Computed values

V3Re4Si (Im-3m, cubic) was studied in linear response in PBEsol, where its dimensionless e-ph coupling constant equals 0.30.